| Compound | System | Functional | Wiberg bond order between the central Al and the leaving As | Central Al atomic charge (IAO) [e] | IAO atomic charge on the departing As atom [e] |
|---|---|---|---|---|---|
| the intermediate in the aqueous oxidation of the Al-As bond of AlCl2(H2O)-AsH2 (a cluster model of AlAs) by Br2 | 3 further explicit waters, etchant at 1 mol/L, multistep oxidation; at this point: with the bond whole and no new group other than water on the metal after the oxidant has split | ωB97M-V/SMD//B3LYP-D4 | 0.33 | 1.13 | 0.44 |